DFT results

G₀W₀@PBEsol gives Ba2Ni3N2 in Aea2 (start: PBEsol) a lifetime of electrons at 2 eV by G0W0 from PBEsol of 3.25 fs, an inelastic mean free path of electrons at 2 eV by G0W0 from PBEsol of 0.9 nm, a lifetime of holes at 2 eV by G0W0 from PBEsol of 2.0 fs, an inelastic mean free path of holes at 2 eV by G0W0 from PBEsol of 0.1 nm and an inelastic mean free path of electrons at 5 eV by G0W0 from PBEsol of 0.4 nm. G₀W₀@PBEsol predicts that FeBe$_{3}$ in Pm-3m, cubic has a lifetime of electrons at 2 eV by G0W0 from PBEsol of 3.7 fs, an inelastic mean free path of electrons at 2 eV by G0W0 from PBEsol of 3.1 nm, an inelastic mean free path of electrons at 5 eV by G0W0 from PBEsol of 1.3 nm, a lifetime of holes at 2 eV by G0W0 from PBEsol of 5.9 fs, an inelastic mean free path of holes at 2 eV by G0W0 from PBEsol of 1.5 nm and a ratio of majority to minority electrons' paths at 2 eV by G0W0 from PBEsol of 2.45. G₀W₀@PBEsol gives Fe$_{5}$Ni$_{7}$ in C2/m, monoclinic a lifetime of electrons at 2 eV by G0W0 from PBEsol of 2.8 fs, an inelastic mean free path of electrons at 2 eV by G0W0 from PBEsol of 1.5 nm, an inelastic mean free path of electrons at 5 eV by G0W0 from PBEsol of 1.3 nm, a lifetime of holes at 2 eV by G0W0 from PBEsol of 2.2 fs, an inelastic mean free path of holes at 2 eV by G0W0 from PBEsol of 0.3 nm and a ratio of majority to minority electrons' paths at 2 eV by G0W0 from PBEsol of 21.6. G₀W₀@PBEsol predicts that Mn$_{3}$CoSi in P2$_{1}$3, cubic has a lifetime of electrons at 2 eV by G0W0 from PBEsol of 2.1 fs, an inelastic mean free path of electrons at 2 eV by G0W0 from PBEsol of 0.3 nm, an inelastic mean free path of electrons at 5 eV by G0W0 from PBEsol of 0.4 nm, a lifetime of holes at 2 eV by G0W0 from PBEsol of 2.9 fs, an inelastic mean free path of holes at 2 eV by G0W0 from PBEsol of 0.2 nm and a ratio of majority to minority electrons' paths at 2 eV by G0W0 from PBEsol of 3.0. G₀W₀@PBEsol predicts that Cu2GeTe3 in Imm2 (start: PBEsol) has a lifetime of electrons at 2 eV by G0W0 from PBEsol of 9.4 fs, an inelastic mean free path of electrons at 2 eV by G0W0 from PBEsol of 3.1 nm, a lifetime of holes at 2 eV by G0W0 from PBEsol of 5.0 fs, an inelastic mean free path of holes at 2 eV by G0W0 from PBEsol of 0.9 nm and an inelastic mean free path of electrons at 5 eV by G0W0 from PBEsol of 1.4 nm. G₀W₀@PBEsol gives CrNb$_{3}$S$_{6}$ in P6$_{3}$22, hexagonal a lifetime of electrons at 2 eV by G0W0 from PBEsol of 5.8 fs, an inelastic mean free path of electrons at 2 eV by G0W0 from PBEsol of 0.8 nm, an inelastic mean free path of electrons at 5 eV by G0W0 from PBEsol of 0.9 nm, a lifetime of holes at 2 eV by G0W0 from PBEsol of 4.7 fs, an inelastic mean free path of holes at 2 eV by G0W0 from PBEsol of 0.8 nm and a ratio of majority to minority electrons' paths at 2 eV by G0W0 from PBEsol of 1.9. G₀W₀@PBEsol gives TiMoRe$_{2}$ in Fm-3m, cubic (start: PBEsol) a lifetime of electrons at 2 eV by G0W0 from PBEsol of 14.4 fs, an inelastic mean free path of electrons at 2 eV by G0W0 from PBEsol of 5.3 nm, a lifetime of holes at 2 eV by G0W0 from PBEsol of 11.9 fs, an inelastic mean free path of holes at 2 eV by G0W0 from PBEsol of 5.1 nm and an inelastic mean free path of electrons at 5 eV by G0W0 from PBEsol of 1.4 nm. G₀W₀@PBEsol gives ZrFeSb in F-43m, cubic a lifetime of electrons at 2 eV by G0W0 from PBEsol of 7.1 fs, an inelastic mean free path of electrons at 2 eV by G0W0 from PBEsol of 1.9 nm, an inelastic mean free path of electrons at 5 eV by G0W0 from PBEsol of 1.4 nm, a lifetime of holes at 2 eV by G0W0 from PBEsol of 1.8 fs, an inelastic mean free path of holes at 2 eV by G0W0 from PBEsol of 0.5 nm and a ratio of majority to minority electrons' paths at 2 eV by G0W0 from PBEsol of 2.29. G₀W₀@PBEsol predicts that Ir$_{4}$Si$_{5}$ in P2$_{1}$/m, monoclinic (start: PBEsol) has a lifetime of electrons at 2 eV by G0W0 from PBEsol of 15.5 fs, an inelastic mean free path of electrons at 2 eV by G0W0 from PBEsol of 4.8 nm, a lifetime of holes at 2 eV by G0W0 from PBEsol of 9.4 fs, an inelastic mean free path of holes at 2 eV by G0W0 from PBEsol of 1.7 nm and an inelastic mean free path of electrons at 5 eV by G0W0 from PBEsol of 1.5 nm. G₀W₀@PBEsol predicts that Ti$_{4}$CN$_{3}$ in R-3m, rhombohedral (start: PBEsol) has a lifetime of electrons at 2 eV by G0W0 from PBEsol of 3.8 fs, an inelastic mean free path of electrons at 2 eV by G0W0 from PBEsol of 0.9 nm, a lifetime of holes at 2 eV by G0W0 from PBEsol of 12.5 fs, an inelastic mean free path of holes at 2 eV by G0W0 from PBEsol of 5.8 nm and an inelastic mean free path of electrons at 5 eV by G0W0 from PBEsol of 0.4 nm.